| Crystal | Space group | Case | Theory | Result |
|---|---|---|---|---|
| triclinic ZnSn2PbSe2S2 | P1 | - | PBEsol | calculated E_gap 0.59 eV |
| ordered Hf0.25Zr0.75S2 | - | arsenic replacing sulfur (AsS) (next to 3 Zr) in a sheet, 1 in 24 | GFN1-xTB (tight binding) | calculated width of the largest electronic gap close to E_F 0.411 eV; calculated energy of the lowest unoccupied state relative to the highest occupied state 0.000 eV |